Calculated properties

Rh2AgSi (space group No. 123) / DFT (PBEsol) / elastic modulus C13: 149.8 GPa / elastic modulus C33: 253.0 GPa / elastic modulus C44: 86.04 GPa / isotropically averaged Drude plasma energy: 5.546 eV / in-plane Drude plasma frequency: 5.906 eV / Drude ħω_p (c-axis component): 4.745 eV
Li2RbCsTe2 (space group No. 99) / HSE06 hybrid DFT / elastic modulus C13: 10.80 GPa / elastic modulus C33: 22.76 GPa / elastic modulus C44: 7.38 GPa / Poisson's ratio (Voigt–Reuss–Hill average): 0.253 / isotropic aggregate VP: 2.745 km s⁻¹ / transverse elastic wave velocity in the polycrystal: 1.578 km s⁻¹
Al2GaInSb4 (space group No. 115) / DFT (PBEsol) / elastic modulus C13: 38.02 GPa / elastic modulus C33: 74.80 GPa / elastic modulus C44: 34.20 GPa / Poisson's ratio (Voigt–Reuss–Hill average): 0.273 / empirical Vickers hardness estimate: 4.081 GPa / isotropic aggregate VP: 4.171 km s⁻¹
MgSrO2 (space group No. 152) / vdW-DF3-opt1 / elastic modulus C13: 58.28 GPa / elastic modulus C33: 143.3 GPa / elastic modulus C44: 36.83 GPa / Poisson's ratio (Voigt–Reuss–Hill average): 0.317 / isotropic aggregate VP: 6.099 km s⁻¹ / transverse elastic wave velocity in the polycrystal: 3.160 km s⁻¹
Cu2Ba (space group No. 191) / r2SCAN meta-GGA / elastic modulus C13: 29.39 GPa / elastic modulus C33: 59.83 GPa / elastic modulus C44: 20.76 GPa / Poisson's ratio (Voigt–Reuss–Hill average): 0.300 / isotropic aggregate VP: 3.413 km s⁻¹ / transverse elastic wave velocity in the polycrystal: 1.825 km s⁻¹
ZnCu2I4 (space group No. 111) / AM05 / elastic modulus C13: 18.50 GPa / elastic modulus C33: 31.97 GPa / elastic modulus C44: 17.87 GPa / Poisson's ratio (Voigt–Reuss–Hill average): 0.274 / isotropic aggregate VP: 2.727 km s⁻¹ / transverse elastic wave velocity in the polycrystal: 1.521 km s⁻¹
Pb2TeCl2 (space group P-3m1) / DFT-LDA / elastic modulus C13: 46.77 GPa / elastic modulus C33: 57.26 GPa / elastic modulus C44: 29.57 GPa / Poisson's ratio (Voigt–Reuss–Hill average): 0.364 / isotropic aggregate VP: 3.202 km s⁻¹ / transverse elastic wave velocity in the polycrystal: 1.480 km s⁻¹
TiNbSb (space group I4mm) / DFT (PBEsol) / elastic modulus C13: 92.44 GPa / elastic modulus C33: 308.1 GPa / elastic modulus C44: 80.95 GPa / isotropically averaged Drude plasma energy: 3.937 eV / in-plane Drude plasma frequency: 3.692 eV / Drude ħω_p (c-axis component): 4.386 eV
MgSiO3 (magnesium metasilicate) (space group No. 161) / DFT (PBEsol) / elastic modulus C13: 115.2 GPa / elastic modulus C33: 380.2 GPa / elastic modulus C44: 139.5 GPa / Poisson's ratio (Voigt–Reuss–Hill average): 0.236 / isotropic aggregate VP: 10.39 km s⁻¹ / transverse elastic wave velocity in the polycrystal: 6.107 km s⁻¹; vs measured: MgSiO3 (bridgmanite, Pnma): longitudinal speed of sound = 10.94 km/s, transverse speed of sound = 6.69 km/s; MgSiO3 (orthorhombic): Poisson's ratio = 0.216 (single crystal, 298 K, Hill average from single-crystal elastic constants, Brillouin scattering)
CsLiHgSe2 (space group I-4m2) / DFT (PBEsol) / elastic modulus C13: 15.12 GPa / elastic modulus C33: 35.09 GPa / elastic modulus C44: 13.10 GPa / Poisson's ratio (Voigt–Reuss–Hill average): 0.254 / isotropic aggregate VP: 2.707 km s⁻¹ / transverse elastic wave velocity in the polycrystal: 1.555 km s⁻¹
Ga4SiO4 (space group I-4) / DFT (PBEsol) / elastic modulus C13: 72.74 GPa / elastic modulus C33: 133.0 GPa / elastic modulus C44: 51.04 GPa / Poisson's ratio (Voigt–Reuss–Hill average): 0.313 / isotropic aggregate VP: 5.347 km s⁻¹ / transverse elastic wave velocity in the polycrystal: 2.788 km s⁻¹
Sr3S2Se (space group P-3m1) / DFT (PBEsol) / elastic modulus C13: 34.15 GPa / elastic modulus C33: 83.07 GPa / elastic modulus C44: 41.44 GPa / Poisson's ratio (Voigt–Reuss–Hill average): 0.234 / isotropic aggregate VP: 4.807 km s⁻¹ / transverse elastic wave velocity in the polycrystal: 2.833 km s⁻¹
Zr2ZnN (space group R-3m) / DFT (PBEsol) / elastic modulus C13: 89.56 GPa / elastic modulus C33: 197.6 GPa / elastic modulus C44: 59.97 GPa / isotropically averaged Drude plasma energy: 3.853 eV / in-plane Drude plasma frequency: 4.035 eV / Drude ħω_p (c-axis component): 3.460 eV
Sn2HfS3Se3 (space group No. 156) / HSE06+D3(BJ) / elastic modulus C13: 14.61 GPa / elastic modulus C33: 44.97 GPa / elastic modulus C44: 14.31 GPa / Poisson's ratio (Voigt–Reuss–Hill average): 0.231
InPdCa2 (space group No. 123) / DFT (PBEsol) / elastic modulus C13: 42.45 GPa / elastic modulus C33: 54.09 GPa / elastic modulus C44: 30.16 GPa / Poisson's ratio (Voigt–Reuss–Hill average): 0.306 / isotropic aggregate VP: 3.836 km s⁻¹ / transverse elastic wave velocity in the polycrystal: 2.027 km s⁻¹
AgCsTe (space group No. 194) / DFT (PBEsol) / elastic modulus C13: 11.01 GPa / elastic modulus C33: 31.22 GPa / elastic modulus C44: 11.76 GPa / Poisson's ratio (Voigt–Reuss–Hill average): 0.266 / isotropic aggregate VP: 2.880 km s⁻¹ / transverse elastic wave velocity in the polycrystal: 1.625 km s⁻¹